cubic AlCoIrMn [F-43m, cubic] / HSE06 / calculated band gap: 0.00 eV
CaAu4Hg2 [I4/mmm] / PET-OMAD-S (machine-learned potential) / lowest optical phonon at the zone centre (negative if imaginary): 29.15 cm⁻¹